Calculated properties

With r2SCAN+D4+SOC, we obtain for orthorhombic SiCl₂F₃I [Cmce, orthorhombic] a V/N of 22.6 A^3/atom.